Calculated properties

An In atom (bonded to 5 O; 3.97 Å from the defect) at interstitial H (charge -1; as a hydroxyl; nearest metals Ga at 2.4 Å, Ga at 2.4 Å, Zn at 2.6 Å, Zn at 3.1 Å and Zn at 3.1 Å) in amorphous InGaZnO4 was studied in r²SCAN (remark: such values missed their lab check, which had only other elements; a learned potential made the glass; metals trap two of the electrons, and in HSE06 such forms are almost never as stable as charge +1; includes a lasting rearrangement of the glass), where its ¹¹⁵In C_Q equals 162 MHz and its asymmetry ηQ of the quadrupole coupling tensor equals 0.09.